Simulation summary

Calculations on Nb$_{4}$TaN$_{5}$ in P-6m2 ((0001) plane strained biaxially by +1.5%, remaining dimensions unchanged) with DFT-PBEsol yield a DOS within ~0.2 eV of E$_{F}$ of 0.112 states/eV per atom, a total energy per atom referenced to zero strain of 11.81 meV atom⁻¹ and a mean biaxial stress (tension positive) of 11.71 GPa.